DFT results

According to r²SCAN, orthorhombic CuGaZrS$_{3}$ (space group #63) has a gap slope with pressure of -150 meV/GPa, a theoretical gap slope with log volume of 5.94 eV, a theoretical least direct gap slope with log volume of 5.15 eV and a hydrostatic bulk modulus of 39.6 GPa.

At the r²SCAN level, tetragonal MgZrN$_{2}$ (space group #141) shows a gap slope with pressure of -9.8 meV/GPa, a theoretical gap slope with log volume of 1.90 eV, a theoretical least direct gap slope with log volume of 1.90 eV and a hydrostatic bulk modulus of 193 GPa.